At the GGA-PBE level, Hf2SnGeO8 (Immm) (remark: doubtful: it includes the strain energy of another functional's geometry) shows an energy relative to the composition-weighted average of HfGeO4 and HfSnO4 in their Cmmm forms of 3.959 meV per atom.